When YSc₂N₃ [Immm] is calculated with DFT (PBEsol), the cell length a is 3.247 Å, the lattice parameter b is 4.627 Å, the lattice parameter c is 9.768 Å, the mass per unit volume is 4.997 g/cm^3, the nearest-neighbor distance averaged over all atoms is 2.254 Å and the min. internuclear distance is 2.225 Å. We ran DFT (PBEsol) on GeSiN₂O(010) [Cc] (11.3 Å thin film) and found that its nearest-neighbor distance averaged over all atoms is 1.689 Å, its distance between the top and bottom atomic planes of the slab is 9.988 Å and its min. internuclear distance is 1.620 Å.